Simulation summary

1. Zr3CN (space group R-3): HISS N(E) within ~0.2 eV of E_F 0.485 states/eV per atom
2. orthorhombic ZrVMo (space group Imma, no. 74): SCAN N(E) within ~0.2 eV of E_F 1.062 states/eV per atom
3. trigonal Ti2TaS5Se (space group P3m1, no. 156): HISS N(E) within ~0.2 eV of E_F 0.244 states/eV per atom
4. tetragonal Y5Te (space group P4/mmm, no. 123): WC N(E) within ~0.2 eV of E_F 1.484 states/eV per atom
5. cubic RhSn2 (space group Fm-3m, no. 225): HSE06 N(E) within ~0.2 eV of E_F 0.316 states/eV per atom, Fermi-surface average of v_F 9.899 10⁵ m/s, Hill-averaged shear modulus G_H 34.10 GPa, E_VRH 93.30 GPa, elastic stiffness constant C11 168.6 GPa, elastic stiffness constant C12 92.70 GPa
6. tetragonal Sc5Co4Cu (space group P4/mmm, no. 123): r2SCAN (remark: doubtful: the cells may be in different spin or electronic states, so their differences needn't come from the stated change) N(E) within ~0.2 eV of E_F 0.439 states/eV per atom
7. BaHf2As2 (space group I4/mmm): PBEsol N(E) within ~0.2 eV of E_F 0.767 states/eV per atom, Hill-averaged shear modulus G_H 32.25 GPa, E_VRH 81.61 GPa, elastic stiffness constant C11 99.32 GPa, elastic stiffness constant C12 61.45 GPa, elastic stiffness constant C13 30.80 GPa
8. tetragonal InP (space group P4/nmm, no. 129): rVV10 (remark: doubtful) N(E) within ~0.2 eV of E_F 0.358 states/eV per atom, Fermi-surface average of v_F 3.481 10⁵ m/s
9. rhombohedral Ba2Rh2Zn (space group R-3m, no. 166): PBEsol N(E) within ~0.2 eV of E_F 0.952 states/eV per atom, elastic stiffness constant C11 74.58 GPa, elastic stiffness constant C12 16.40 GPa, elastic stiffness constant C13 2.48 GPa, elastic stiffness constant C33 17.23 GPa, elastic stiffness constant C44 -2.76 GPa
10. RhB2 (space group Pmmn): HSE06 N(E) within ~0.2 eV of E_F 0.318 states/eV per atom
11. cubic Sr4Ag (space group Pm-3m, no. 221): MS2 (remark: doubtful) N(E) within ~0.2 eV of E_F 1.098 states/eV per atom
12. rhombohedral YC (space group R-3m, no. 166), on the lattice of YB: rev-vdW-DF2 N(E) within ~0.2 eV of E_F 0.510 states/eV per atom, Fermi-surface average of v_F 4.373 10⁵ m/s